Task: estimate the DFT-PBE result for TiW2NbSi4 (Pmm2) (+1.6% uniaxial strain along [100]).
Answer: average DOS within approximately ±0.2 eV of the Fermi level 0.489 states/eV per atom, energy relative to the unstrained structure 1.492 meV per atom and uniaxial stress σ (positive in tension) 1.961 GPa

Task: estimate the DFT-PBE result for tetragonal PdCuAl4 (P4/mmm, tetragonal).
Answer: average DOS within approximately ±0.2 eV of the Fermi level 0.344 states/eV per atom

Task: estimate the DFT-PBEsol result for BaCaMn2Bi4 (P4mm) (-2% biaxial strain in the (100) plane) (remark: not the ground state; doubtful).
Answer: average DOS within approximately ±0.2 eV of the Fermi level 0.648 states/eV per atom

Q: What does WC give for rhombohedral NiAuAgPb (R-3m, rhombohedral) (P = 5 GPa)?
A: The average DOS within approximately ±0.2 eV of the Fermi level is 0.437 states/eV per atom.

Q: What does DFT-PBE give for PbMnAs2 (R3m) (at 4 GPa)?
A: The average DOS within approximately ±0.2 eV of the Fermi level is 0.537 states/eV per atom, the Fermi-surface average of vF is 4.360 10⁵ m/s, the spin polarisation near the Fermi level is -4.49 % and the maximum local spin moment is 3.308 μB.

Q: What does optB88-vdW give for tetragonal In2Al (I4/mmm, tetragonal)?
A: The average DOS within approximately ±0.2 eV of the Fermi level is 0.472 states/eV per atom.

Task: estimate the DFT-PBE result for monoclinic HfPtNi2Si4 (Pm, monoclinic).
Answer: average DOS within approximately ±0.2 eV of the Fermi level 0.364 states/eV per atom

Task: estimate the PW91 result for cubic TiAg (Pm-3m, cubic).
Answer: average DOS within approximately ±0.2 eV of the Fermi level 0.880 states/eV per atom, Fermi-surface average of vF 2.974 10⁵ m/s, spin polarisation near the Fermi level 11.68 % and maximum local spin moment 0.974 μB

Q: What does DFT-PBEsol give for orthorhombic Ir2PtNiSi4 (Amm2, orthorhombic) ((010) biaxial strain, ε∥ = -3.6%, ε⊥ = 0)?
A: The average DOS within approximately ±0.2 eV of the Fermi level is 0.302 states/eV per atom, the energy relative to the unstrained structure is 64.08 meV per atom and the mean in-plane stress σ∥ (positive = tensile) is -23.61 GPa.

Q: What does revPBE give for FeCoB2 (I-4m2)?
A: The average DOS within approximately ±0.2 eV of the Fermi level is 0.529 states/eV per atom, the spin polarisation near the Fermi level is -44.31 % and the maximum local spin moment is 1.523 μB.

Task: estimate the DFT (LDA) result for monoclinic Ta2Nb4C3 (C2/m, monoclinic) (C2/m chemical order, 39% hetero-pairs).
Answer: average DOS within approximately ±0.2 eV of the Fermi level 0.391 states/eV per atom and relative energy vs. the C2/m ordering with 50% heteroatomic pairs 0.592 meV per atom

Task: estimate the r²SCAN+D4 result for rhombohedral Ag3Au3Sb2 (R3m, rhombohedral) (P = 16 GPa).
Answer: average DOS within approximately ±0.2 eV of the Fermi level 0.341 states/eV per atom

Task: estimate the DFT-PBE result for cubic NiAgCuAl (F-43m, cubic).
Answer: average DOS within approximately ±0.2 eV of the Fermi level 0.439 states/eV per atom and Fermi-surface average of vF 7.876 10⁵ m/s

Q: What does DFT-PBE give for tetragonal Pt2Ni2GeSi3 (P4mm, tetragonal) ((001) biaxial strain, ε = -2%)?
A: The average DOS within approximately ±0.2 eV of the Fermi level is 0.300 states/eV per atom, the energy relative to the unstrained structure is 8.545 meV per atom and the mean in-plane stress σ∥ (positive = tensile) is -4.791 GPa.

Task: estimate the DFT (LDA) result for tetragonal MnFe2Ni (P4/mmm, tetragonal) (+2% strain along the [001] axis, no transverse cell relaxation) (remark: doubtful).
Answer: average DOS within approximately ±0.2 eV of the Fermi level 1.304 states/eV per atom, Fermi-surface average of vF 2.826 10⁵ m/s, spin polarisation near the Fermi level -2.01 %, maximum local spin moment 1.342 μB, energy relative to the unstrained structure 4.371 meV per atom and uniaxial stress σ (positive in tension) 6.877 GPa

Q: What does r²SCAN+rVV10 give for orthorhombic Cr2BiBr2I (Pmm2, orthorhombic)?
A: The average DOS within approximately ±0.2 eV of the Fermi level is 0.381 states/eV per atom, the spin polarisation near the Fermi level is 84.63 % and the maximum local spin moment is 3.703 μB.